Crystal	Case	Functional	Result
dicobalt hexacarbonyl tert-butylacetylene adsorbed on Si(111), with one CH3 on each top Si atom	adsorbed without dissociation, 0.87/nm²	r2SCAN+rVV10	shortest non-bonded adsorbate H to surface H distance 2.10 Å; largest change in cobalt-cobalt bond length on adsorption 0.012 Å
TiCp2Me2 adsorbed on hydroxylated α-Al2O3(0001), with 15.3 bridging OH per nm²	coverage 0.73 per nm², intact	r2SCAN+rVV10	shortest non-bonded adsorbate H to surface H distance 1.88 Å